Formula & Symmetry & Theory & Formation energy [eV atom⁻¹] \\
\hline
TlAuTe & Pmma & r2SCAN+rVV10 & -0.21 \\